Calculated properties

aqueous conversion of [PbBr(H2O)4]⁺ (square pyramidal, singlet) to [PbBr(H2O)3]⁺ (seesaw, singlet), mass-balanced with liquid-phase water
functional: ωB97M-V/SMD//B3LYP-D4 with 12 explicit outer waters and a learned potential's vibrations
remark: not checked against measurements; unsure by about 10 kJ/mol
standard-state Gibbs free energy change (25 °C): 10.0 kJ/mol

aqueous conversion of [Zr(C2H3O2)(OH)2(H2O)5]⁺ (dodecahedral, singlet, ligand bound by 1 carboxyl O) to [Zr(C2H3O2)(OH)2(H2O)2]⁺ (octahedral, singlet, ligand bound by 2 carboxyl O), balanced by liquid water; ligand, in any protonation state: acetate
functional: ωB97M-V/SMD//B3LYP-D4 with no outer waters
remark: not checked against measurements
standard-state Gibbs free energy change (25 °C): -8.5 kJ/mol